Crystal & Symmetry & Case & Theory & Remark & Result \\
\hline
the reaction Mo(acac)2* + O* → Mo(acac)* + CH3C(O)2CHC(CH3)O* on Mo(110) & - & acac: acetylacetonate & harmonic transition-state theory on r2SCAN+rVV10//rev-vdW-DF2 & the same calculation in rev-vdW-DF2 missed its lab check on barriers; the saddle has no imaginary mode on a rigid slab; the saddle is only one stage's, and another may be higher; DFT didn't follow the whole path & log10 of the forward rate constant in s⁻¹ (200 °C, per site at unit coverages) -22.2; log10 of the forward rate constant in s⁻¹ (300 °C, per site at unit coverages) -16.3; log10 of the forward rate constant in s⁻¹ (400 °C, per site at unit coverages) -12.2; log10 of the backward rate constant in s⁻¹ (300 °C, per site at unit coverages) -0.5 \\
cubic diamond (carbon) & - & Al on a lattice site ($\mathrm{Al_{C}}$), charge-state-specific ground-state geometry & r2SCAN & one charge would lose its carrier to a band & transition level above valence band (+1/0) -0.22 eV; pressure coefficient of the transition level's height above the valence band (+1/0) 0 meV/GPa; pressure coefficient of the transition level's depth below the conduction band (+1/0) 5 meV/GPa \\
amorphous oxide with a metal composition of In:Ga:Zn = 2:1:1 & - & In atom (bonded to 6 O at 2.06 to 2.61 Å), no defects, quench #3 & LAK on r2SCAN geometries & such values missed their lab check, which had only other elements; a learned potential made the glass & quadrupole coupling C_Q of ¹¹⁵In 301 MHz \\
amorphous oxide with a metal composition of In:Ga:Zn = 1:2:1 & - & H atom (neighbours In at 1.88 Å (which has 5 O), In at 2.05 Å (5 O); nearest O at 2.62 and 2.73 Å) at an O vacancy holding one H (charge -1; as H on metal; the missing O was bonded to 2 In and 1 Ga; nearest metals Ga at 1.6 Å, In at 1.9 Å, In at 2.3 Å, In at 3.2 Å and Zn at 3.3 Å) & LAK on r2SCAN geometries & such values missed their lab check, which had only other elements; a learned potential made the glass; metals trap two of the electrons, and in HSE06 such forms are almost never as stable as charge +1; the sign means little, as η is near 1 & quadrupole coupling C_Q of ²H -0.030 MHz; field-gradient asymmetry η 0.99 \\
perovskite BaTiO3 & - & (001) film clamped to the lattice of SrRuO3, space group P4mm, pseudocubic axes a ≤ b, single domain at 0 K and fixed strain & r2SCAN+rVV10 with PBEsol's Born charges and ε∞ & this method missed its lab check; the cell is polar, so this may be a frozen ferroelectric's response; r2SCAN+rVV10 missed a lab check of how strain shifts anatase's soft mode & polarization induced by 1 MV/cm (normal to the film, in the softer sense) 1.69 μC/cm²; energy density stored at 1 MV/cm (normal to the film, in the softer sense) 0.86 J/cm³ \\
(2×2) oxygen-covered Ru(0001) surface (¼ ML in threefold hcp sites) & - & MoF6 adsorbed, cell footprint 1.01 nm² & transition-state theory on r2SCAN+rVV10 & not checked against measurements & Arrhenius activation energy of molecular desorption (250 °C) 1.19 eV; log10 of the prefactor of molecular desorption in s⁻¹ (250 °C) 16.7; log10 of the rate constant of molecular desorption in s⁻¹ (150 °C) 2.5; log10 of the rate constant of molecular desorption in s⁻¹ (250 °C) 5.3; log10 of the rate constant of molecular desorption in s⁻¹ (350 °C) 7.1; log10 of the rate constant of molecular desorption in s⁻¹ (450 °C) 8.4 \\
bare W(110) & - & (cyclopentadienyl)tris(dimethylamido)hafnium adsorbed on a full inhibitor layer of methanesulfonic acid (bound by MeSO3H → CH3SO3* + ½ H2; 6.1 per nm²), less one molecule per cell,, 1.48 nm² cell & r2SCAN+rVV10 & not checked against measurements & molecular adsorption energy (negative if bound) -0.87 eV \\
Cu(111) slab with a BH adsorbate layer & - & 0.9 nm² of surface per periodic cell & r2SCAN+rVV10//rev-vdW-DF2 & at best metastable in rev-vdW-DF2 & mean formation energy per adsorbate (17.7 per nm², against BH3(g) and H2(g)) -1.08 eV; mean formation energy per adsorbate (22.2 per nm², against BH3(g) and H2(g)) -0.88 eV \\
single F adatom on a clean TiN(111) slab terminated by Ti & - & - & r2SCAN+rVV10 & not checked against measurements; the program warned about an electronic state; the slab's magnetism may be an artefact & adsorption energy from the free atom (negative if bound) -6.493 eV \\
RuAl (ruthenium monoaluminide) & Pm$\bar{3}$m & (501) slab, unreconstructed, vicinal to Al-ended (100), second lowest-energy edge termination in PBEsol at midway chemical potentials, whose least coordinated atom is Al with 8 neighbours, with 0.5 fewer Al atoms per period than the crystal and its terraces would have & LDA on rescaled PBEsol geometries & not checked against measurements & surface energy (chemical potentials midway between the pure elements' limits) 1.79 J/m² \\
InGaZnO$_4$ (amorphous) & - & Ga atom (bonded to 4 O; 3.60 Å from the defect) at interstitial H (charge +1; as a hydroxyl; nearest metals Zn at 2.2 Å, In at 2.5 Å, In at 2.6 Å, Ga at 2.6 Å and In at 2.7 Å) & LAK on r2SCAN geometries & such values missed their lab check; a learned potential made the glass & quadrupole coupling C_Q of ⁷¹Ga -8.5 MHz \\
LuRu$_2$Si$_2$ & I4/mmm & r2SCAN-relaxed structure & r2SCAN+SOC & - & product ρλ of resistivity and mean free path (constant mean free path, along a) 15.5 ×10⁻¹⁶ Ω m²; product ρλ of resistivity and mean free path (constant mean free path, along c) 10.1 ×10⁻¹⁶ Ω m²; product ρλ of resistivity and mean free path (constant mean free path, from the conductivity's mean over directions) 13.2 ×10⁻¹⁶ Ω m² \\